Compound & Symmetry & System & Functional & Remark & Result \\
\hline
diamond (C) & - & Ge–O defect pair ($\mathrm{Ge_{C}}$–$\mathrm{O_{C}}$), charge -2, Cs symmetry, local vibrational mode: the only one found about its light atoms, mainly a stretch of C-O & r2SCAN meta-GGA & - & harmonic wavenumber 1698 cm-1; harmonic wavenumber (¹⁸O in place of ¹⁶O at the defect's O) 1652 cm-1; harmonic wavenumber (¹³C in place of ¹²C at a C 1.26 Å from the defect's O) 1668 cm-1 \\
h-BN & P6$_{3}$/mmc & Al–O defect pair ($\mathrm{Al_{B}}$–$\mathrm{O_{N}}$), at the measured lattice, charge 0, spin 1/2, about Cs symmetry, nucleus: B with 3 N at 1.44 to 1.45 Å, 2.56 Å from the atom with the most spin, mean of 2 alike & HSE06 hybrid DFT & - & quadrupole coupling eQVzz/h of ¹¹B 3.64 MHz; field-gradient asymmetry η 0.13; net spin on the atom (in its Voronoi cell) 0.021 electrons; net p spin on the atom (in its PAW sphere) 0.009 electrons \\
an SnS-type monolayer of PbTe & - & relaxed from a polar start & DFT-LDA & not checked against measurements; it has no polar well & valence band maximum relative to the vacuum above -4.593 eV; conduction band minimum relative to the vacuum above -3.524 eV \\
cyclo[C(O)CCHCHCHCH](ads) + O(ads) → cyclo[C(O)CCCHCHCH](ads) + OH(ads) on Ir(100) & - & - & rev-vdW-DF2 & this method missed its lab check; the barrier may be too low, as DFT didn't follow the whole path & activation barrier from the separately adsorbed reactants 0.99 eV \\
a parallel bilayer of CdI2-type ZnBr2 on SnSe2 in AbC AbC stacking & - & sites lettered from the bottom, anions in capitals, strained to a common lattice & r²SCAN+rVV10 & not checked against measurements & valence band maximum relative to the vacuum above (at 0.24 of the way from Γ to M) -6.151 eV; share of the valence band maximum on layer 1 from the bottom 100 %; share of the valence band maximum on layer 2 from the bottom 0.00 %; conduction band minimum relative to the vacuum above (at M) -5.075 eV; share of the conduction band minimum on layer 1 from the bottom 98 %; share of the conduction band minimum on layer 2 from the bottom 2 % \\
amorphous mixed oxide of indium, gallium and zinc in the atomic proportions 2:1:3 & - & Zn atom (bonded to 4 O; 3.93 Å from the defect) at an O vacancy holding two H (charge +2; as one H on metal and a hydroxyl; the missing O was bonded to 4 In; nearest metals In at 2.2 Å, In at 2.2 Å, In at 2.5 Å, Zn at 3.0 Å and In at 3.1 Å) & r2SCAN meta-GGA & such values missed their lab check; a learned potential made the glass; includes a lasting rearrangement of the glass & quadrupole coupling C_Q of ⁶⁷Zn -12.4 MHz; field-gradient asymmetry η 0.77 \\
excess Si atom in non-crystalline Ni$_{50}$Ta$_{50}$ & - & initial guess: largest voids, structure relaxed, mean across sites & r2SCAN meta-GGA & not checked against measurements; a learned potential made the glass; other atoms move most in some hops & solution energy at the easiest hop's saddle (against bulk Si) 0.45 eV \\
clean Si(001)-2×1 & - & reaction Si3H8(g) → SiH(SiH3)2* + H* (dissociative adsorption) at facing atoms of two dimer rows (bare Si and bare Si), 2.36 nm² cell & HSE06-D3(BJ)//r²SCAN+rVV10 & not checked against measurements & adsorption energy before reaction (negative if bound) -1.04 eV \\
a Se vacancy with added NH near the interface of amorphous HfO2 on monolayer WSe2 & - & 1.6 Å into the monolayer WSe2 from interface 1 & r²SCAN+rVV10 & one site in one model; not checked against measurements & passivation reaction energy (negative if exothermic) exchanging atoms with N2 molecules and H2 molecules (Fermi level at mid-gap of monolayer WSe2) -3.13 eV; passivation reaction energy (negative if exothermic) from NH3, releasing H2 (Fermi level at mid-gap of monolayer WSe2) -2.13 eV \\
a free-standing (110) film of 4 cation layers cut from rutile (P42/mnm) GeO2 & - & 2×1 cell, with 2 NH3 taken up on each face per 36 Å² cell & r²SCAN+rVV10 & not checked against measurements & mean bond length of NH2 bound to 2 cations (at the surface) 1.96 Å; mean Bader charge of NH2 bound to 2 cations (at the surface) -0.48 e; mean bond length of O bound to 3 cations (at the surface) 1.89 Å; mean Bader charge of O bound to 3 cations (at the surface) -1.31 e; mean bond length of OH bound to 1 cation (at the surface) 1.86 Å; mean Bader charge of OH bound to 1 cation (at the surface) -0.68 e \\
a-InGaO (In:Ga = 1:2) & - & O atom (neighbours Ga at 1.91 Å (which has 4 O), Ga at 1.91 Å (5 O), In at 2.12 Å (6 O), In at 2.58 Å (6 O)), defect-free, melt-quenched sample 4, broadened by 1 eV, energy scale aligned to the experimental peak of ZnO & r²SCAN with a full core hole & not checked against measurements; a learned potential made the glass & peak cross-section of the O K-edge absorption (1st of 3 peaks) 1.08 Mb; peak cross-section of the O K-edge absorption (2nd of 3 peaks) 0.99 Mb; peak cross-section of the O K-edge absorption (3rd of 3 peaks) 0.84 Mb \\
amorphous In-Ga oxide (In:Ga = 2:1) & - & O atom (bonded to 3 In and 1 Ga at 1.99 to 2.21 Å), defect-free, quenched sample 4 & HSE06 on r²SCAN geometries & such values missed their lab check; a learned potential made the glass & quadrupole coupling C_Q of ¹⁷O 1.61 MHz \\
V$_{2}$N & P$\bar{3}$1m & vacancy-assisted Rh migration, V-site substitutional–vacancy pair, vacancy also on the V site & RPBE on r²SCAN geometries & not checked against measurements; activation energies built on it missed their lab check & migration barrier (within the (001) plane) 2.61 eV; upper bound on the migration barrier (in all three dimensions) 2.69 eV; top of the highest hop in which the guest moves (above the lowest guest-vacancy pair) 1.77 eV \\
V_O–2H complex in amorphous InGaZnO$_{4}$ (quench rate 270 K/ps) & - & per-site values, averaged & HSE06 (relaxed in HSE06) + transition-state theory with r²SCAN prefactors & a learned potential made the glass; not checked against measurements; in r2SCAN it would probably ionise first at some sites & log10 of the lowest-barrier hop's rate per second (charge 0, from two H on metals to one H on metal and a hydroxyl, at 100 °C) -2.4; log10 of the lowest-barrier hop's rate per second (charge 0, from two H on metals to one H on metal and a hydroxyl, at 250 °C) 2.1; log10 of the lowest-barrier hop's rate per second (charge 0, from two H on metals to one H on metal and a hydroxyl, at 400 °C) 4.7 \\
V_In defect in the interface region of Al$_{2}$O$_{3}$ on In$_{0.5}$Ga$_{0.5}$As(110) & - & d = 7.0 Å from interface 2 into In$_{0.5}$Ga$_{0.5}$As, bottom (110) face of In$_{0.5}$Ga$_{0.5}$As facing Al$_{2}$O$_{3}$, 4-fold As coordination & HSE06 hybrid DFT & one site in one model; the defect moves or rebonds away from this site; this method missed its lab check; includes rebonding & mass-weighted displacement ΔQ between the charge states (+1/-2) 23.6 amu^½ Å \\
the gas-phase ligand exchange RuCl4 + SiH2I2 → RuCl3I + SiH2ClI & - & - & r²SCAN-D4//ωB97X-D3(BJ) & not checked against measurements; a ground state's spin is unsure & reaction enthalpy at 298 K -51.9 kJ/mol \\
monoclinic HfO$_{2}$ & P2$_{1}$/c & N–Zr defect pair ($\mathrm{N_{O}}$–$\mathrm{Zr_{Hf}}$), charge 0, spin 1/2, on the O site with 3 Hf at a mean 2.08 Å, about C1 symmetry, nucleus: Hf with 6 O at 2.06 to 2.26 Å and 1 N at 2.11 Å, 2.11 Å from the atom with the most spin & PBEsol on HSE06 geometries & this charge is never the stable one & net spin on the atom (in its Voronoi cell) 0.007 electrons \\
a-InZnO (In:Zn = 2:1) & - & O atom (bonded to 2 In and 2 Zn; 2.90 Å from the defect) at an O vacancy (charge 0; the missing O was bonded to 1 In and 3 Zn; nearest metals Zn at 1.9 Å, In at 2.2 Å, Zn at 2.3 Å, Zn at 2.3 Å and In at 3.3 Å) & r2SCAN meta-GGA & not checked against measurements; a learned potential made the glass; includes a lasting rearrangement of the glass; with the core hole its sign may differ & initial-state O 1s binding-energy shift (relative to its element's mean in the defect-free film) -0.30 eV; initial-state O 1s binding-energy shift (relative to the same atom without the defect) -0.25 eV \\
Ti(CH$_{3}$)Cl$_{3}$ + Zn(C$_{2}$H$_{5}$)$_{2}$ → Ti(C$_{2}$H$_{5}$)Cl$_{3}$ + Zn(C$_{2}$H$_{5}$)(CH$_{3}$) ligand-exchange transition state in the gas phase & - & on the singlet potential energy surface & ωB97X-D3(BJ) & - & Ti-C distance (breaking bond) 2.35 Å; Ti-C Mayer bond order (breaking bond) 0.55; Zn-C distance (breaking bond) 2.75 Å; Zn-C Mayer bond order (breaking bond) 0.10; Ti-C distance (forming bond) 2.13 Å; Ti-C Mayer bond order (forming bond) 1.01 \\
amorphous In-Ga-Zn oxide (In:Ga:Zn = 5:1:6) & - & O atom (bonded to 1 In and 3 Zn; 3.95 Å from the defect) at an O vacancy with one H 2.1 Å away (charge -1; as H on metal; the missing O was bonded to 2 In and 2 Zn; the metals nearest to the vacant site are In at 1.4 Å, Zn at 2.2 Å, Zn at 2.6 Å, Zn at 2.7 Å and In at 2.7 Å) & r2SCAN meta-GGA & not checked against measurements; a learned potential made the glass; the structure isn't a minimum in HSE06; it may ionize in a larger cell; metals trap two of the electrons, and in HSE06 such forms are almost never as stable as charge +1; without the cell's charged background, about 0.2 eV higher per unit of positive charge; with the core hole its sign may differ & initial-state O 1s binding-energy shift (relative to its element's mean in the defect-free film) 0.21 eV; initial-state O 1s binding-energy shift (relative to the same atom without the defect) 0.05 eV \\
Mo & Im$\bar{3}$m & substitutional Al-Cl pair (both on Mo sites), 108-site cell, d = 3.07 Å (sites 2.73 Å apart), no host neighbours in common & r2SCAN meta-GGA & - & shortest Cl-Mo distance 2.45 Å; displacement of Cl off the lattice site 0.49 Å \\
glassy GeSe$_{2}$ & - & reaction Ge-Se + HF → Ge-F + H-Se of one molecule with one Ge-Se bond, in the product state after cleavage of one typical Ge–Se bond (length 2.37 Å, Ge–Se–Ge angle 98°, Ge center bound to 4 Se, departing Se to 2 Ge) & r²SCAN+rVV10 & a learned potential made the glass & Bader charge of the attacked Ge 1.36 e; Bader charge of the leaving Se -0.11 e; Bader charge of the molecule's F -0.73 e; Bader charge of the transferred H -0.04 e \\
TiSi$_{2}$ & Cmcm & one N atom captured by the Si monovacancy, energetically most favorable Si site, N adjacent to 3 Si and 2 Ti & PBEsol on rescaled r²SCAN geometries & not checked against measurements & binding energy of interstitial N to the vacancy (positive if they attract, without zero-point energy) 0.61 eV; binding energy of interstitial N to the vacancy (positive if they attract, with zero-point energy from r2SCAN) 0.62 eV \\
initially bare cubic TaN(100), then modified (N replaced by 3 Cl: 5.2 per nm²) & - & recoil ejection of Cl from the surface, single trajectory, topmost Cl bonded to 4 Ta atoms of the slab and given 5.059 eV of kinetic energy along the outward normal, 0.77 nm² supercell, T = 0 K & r²SCAN molecular dynamics & the fragment may still share charge with the slab where its flight was stopped & magnetic moment within the Cl's atomic spheres (at 10 fs) 0.00 μB; magnetic moment within the Cl's atomic spheres (at 21.41 fs) 0.00 μB; magnetic moment within the Cl's atomic spheres (at 34.43 fs) 0.00 μB; magnetic moment within the Cl's atomic spheres (at 46.85 fs) 0.00 μB; magnetic moment within the Cl's atomic spheres (at 63.48 fs) 0.00 μB; magnetic moment within the Cl's atomic spheres (at 80.32 fs) 0.00 μB \\
ordered Ga$_{0.5}$Al$_{0.5}$Sb & P$\bar{4}$m2 & As interstitial defect, ordered alloy & HSE06 hybrid DFT & a lower state may be missing; spin-orbit coupling matters here, and is left out; this method missed its lab check & transition level above valence band (+1/-1) 0.53 eV; transition level below conduction band (+1/-1) 0.57 eV \\
diffusion of the pair of substitutional S and a vacancy on Al sites along the coincidence interface of Al3Sc(111) with Si-terminated 3C-SiC(111) & - & lattices matched 4:13 by surface cells, in-plane rotation 13.9°, SiC lattice strained to fit by 4.1% and 4.1% & DFT (PBEsol) & the same calculation in r2SCAN missed its lab check; an idealized interface & segregation energy from the same defect in bulk Al3Sc (negative if bound) -1.75 eV \\
SiO$_{2}$(101) (α-cristobalite, 4.9 single silanols/nm²) & - & band of the Zr-O stretch of OH bonded to Zr (mixed with the motion of the slab's own bonds; one mode per cell) at the reacting site after the step Zr-O-H* + HfCl4 → Zr-O-HfCl3* + HCl (earlier: ZrCl4 binds at O-H and loses Cl as HCl, then H2O replaces the grafted group's Cl with OH, releasing HCl (three times)), simulation cell of 1.6 nm² & rev-vdW-DF2 & the product may have lower forms & mean length of the stretching bonds 1.982 Å \\
short-circuited TiN(111)/Hf$_{0.5}$Zr$_{0.5}$O$_{2}$(001)/TiN(111) capacitor with a polar Pca2_1 film and Ti-terminated electrodes & - & 8 cation planes thick, ordered alloy, rock-salt TiN strained to fit the film, abrupt single-domain model, polarization counted from cubic fluorite, with Hf in place of all the outermost cations at its top interface, polarized toward the top interface & r²SCAN+rVV10 & not checked against measurements & out-of-plane electric field in the film (negative if it opposes the polarization) 0.5 MV/cm \\
wurtzite AlN & - & Ta substitutional on Al, charge +1, spin 1/2, about Cs symmetry, nucleus: Al with 4 N at 1.87 to 1.89 Å, 3.22 Å from the atom with the most spin, mean of 2 alike & HSE06 hybrid DFT & the isotropic part lacks core polarization & principal ²⁷Al hyperfine value (smallest in size) 6.79 MHz; principal ²⁷Al hyperfine value (middle in size) 7.66 MHz; principal ²⁷Al hyperfine value (largest in size) 10.0 MHz \\
adsorbed Al(CH$_{3}$CH(CH$_{2}$)CH$_{3}$)F on RuAl(110) with mixed Al/Ru termination & - & - & RPBE//rev-vdW-DF2 & the same calculation in rev-vdW-DF2 missed its lab check & formation energy (against Al(s), CH4(g), HF(g) and H2(g)) 1.08 eV \\
•N≡Ga3 dangling bond with the N replaced by Se, near the interface of Al$_{2}$O$_{3}$ on Al$_{0.25}$Ga$_{0.75}$N(0001) & - & 1.2 Å from the Al$_{2}$O$_{3}$/N-face Al$_{0.25}$Ga$_{0.75}$N(000$\bar{1}$) interface (interface 2), on the Al$_{0.25}$Ga$_{0.75}$N side & HSE06 hybrid DFT & one site in one model; not checked against measurements & passivation reaction energy (negative if exothermic) exchanging atoms with trigonal Se and N2 molecules (Fermi level at mid-gap of Al0.25Ga0.75N) -1.36 eV \\
glassy WO$_{3}$ & - & one H2 molecule & r²SCAN on r²SCAN+rVV10 geometries & not checked against measurements; a learned potential made the glass; its cells are open ones, with large voids; in some cells a lower path may be missing, or a structure isn't fully relaxed, or the top is approximate, as no saddle converged & barrier to diffusion (highest point of the easiest path through the glass, relative to the lowest site, median over 3 cells) 0.06 eV \\